Calculated properties

Crystal	Case	Functional	Remark	Formation energy (against Ru(s), CH4(g) and H2(g)) [eV]
Ru(CH2CHCH2)(cod) adsorbed on Ru(0001)	cod: 1,5-cyclooctadiene	optB88-vdW//rev-vdW-DF2	the same calculation in rev-vdW-DF2 missed its lab check	9.26